A N antisite on the Si site in beta-silicon nitride (P63/m) (charge state -1) was studied in r2SCAN (remark: such values missed their lab check), where its initial-state N 1s binding-energy shift from the perfect crystal (one atom 3.2 Å from the defect's centre) equals -0.27 eV and its initial-state N 1s binding-energy shift from the perfect crystal (one atom 3.6 Å from the defect's centre) equals -0.86 eV.